Computed values

compound; space group; theory; volume [Å^3/atom]
YbFe2Ge2; I4/mmm; SevenNet-l3i5 (machine-learned potential); 16.2
Li4OBr2; I4/mmm; DFT-r2SCAN; 15.0
W2Mo8Cr; C2/m; DFT-PBEsol; 15.1
Nb4Mo3WB4; Cm; PET-MAD-S 1.6 (machine-learned potential); 12.8